Calculated properties

We ran DFT-LDA on PdCoNiAuIn6 (space group Pm, No. 6) (remark: doubtful: it includes the strain energy of another functional's geometry) and found that its mixing energy relative to PdNi2AuIn6 and PdCo2AuIn6 in the Pm structure is -3.038 meV atom⁻¹.